La2CoN3 in Immm was studied in r²SCAN, where its spontaneous magnetization equals 0.28 T and its spin polarization P at the Fermi energy equals -68 %.
Within r²SCAN, MnCoRh2 in P4/mmm is found to have a spontaneous magnetization of 1.76 T and a spin polarization P at the Fermi energy of -36 %.
Fe14AlGe in #65 was studied in r²SCAN, where its spontaneous magnetization equals 2.19 T and its spin polarization P at the Fermi energy equals -34 %.
Within r²SCAN, Ba2AgTeO6 in #225 is found to have a spontaneous magnetization of 0.021 T and a spin polarization P at the Fermi energy of -11 %.
Within r²SCAN, Ba6Sr5Ca in #71 is found to have a spontaneous magnetization of 0.008 T and a spin polarization P at the Fermi energy of 19 %.
Within r2SCAN+U, Cs5Ce2Cl12 in #12 is found to have a spontaneous magnetization of 0.017 T and a spin polarization P at the Fermi energy of 100 %.
LaScNi17 in R3m was studied in r²SCAN, where its spontaneous magnetization equals 0.44 T and its spin polarization P at the Fermi energy equals -70 %.
Within r²SCAN, Y2Ti2Si2C in #139 is found to have a spontaneous magnetization of 0.17 T and a spin polarization P at the Fermi energy of 37 %.
CaNiAs in P63/mmc was studied in r²SCAN, where its spontaneous magnetization equals 0.043 T and its spin polarization P at the Fermi energy equals -31 %.
Within r2SCAN+U, Fe10O9F11 in #6 is found to have a spontaneous magnetization of 0.035 T.
K3PbPu3Se8 in #166 was studied in r2SCAN+rVV10, where its spontaneous magnetization equals 0.32 T and its spin polarization P at the Fermi energy equals 100 %.
Rh6Cu5Sb in #65 was studied in r²SCAN, where its spontaneous magnetization equals 0.22 T and its spin polarization P at the Fermi energy equals -42 %.
Zr5PdZn4 in P4/mmm was studied in r²SCAN, where its spontaneous magnetization equals 0.051 T and its spin polarization P at the Fermi energy equals 2 %.
Gd5Au2Sb in #140 was studied in r²SCAN, where its spontaneous magnetization equals 2.15 T and its spin polarization P at the Fermi energy equals 35 %.
Fe3Al2 in #43 was studied in r²SCAN, where its spontaneous magnetization equals 1.34 T and its spin polarization P at the Fermi energy equals -58 %.
Bi2CoMnO6 in C2/c was studied in r2SCAN+U, where its spontaneous magnetization equals 0.59 T.